Simulation summary

When 4H-SiC (+1.5% isotropic strain within the (0001) plane) is calculated with PBE, the ε(0) is 11. Experimentally, unstrained SiC (4H, P63mc) has a static permittivity of 9.66 (300 K). When PbZnSiSe4 (space group I-4) is calculated with r2SCAN+rVV10, the enthalpy of formation is -0.5 eV per atom.